Computed values

cubic Y$_{2}$O$_{3}$, silicon replacing yttrium, charge -1, on the Y site with 6 O at 2.25 to 2.33 Å, atom: Y with 6 O at 2.25 to 2.47 Å and 1 Si at 2.90 Å, 2.9 Å from the defect by r2SCAN ΔSCF (remark: such values missed their lab check, which had only other elements) => core-level Y 3d binding-energy shift (relative to the same site in the perfect crystal) -0.54 eV, core-level Y 3d binding-energy shift (relative to the mean over Y's sites in the perfect crystal) -0.46 eV, initial-state part of the Y 3d shift (relative to the same site in the perfect crystal) -0.20 eV, final-state (screening) part of the Y 3d shift (relative to the same site in the perfect crystal) -0.34 eV
a-Y$_{2}$O$_{3}$-coated a-SiO$_{2}$, Y atom (bonded to 7 O at 2.29 to 2.55 Å; 3.2 Å into the amorphous Y2O3 from the interface) in a stack by HSE06 ΔSCF (remark: atoms' shifts narrowly missed their lab check; one small model of the interface) => core-level Y 3d binding-energy shift (relative to the mean line inside the amorphous Y2O3) 0.73 eV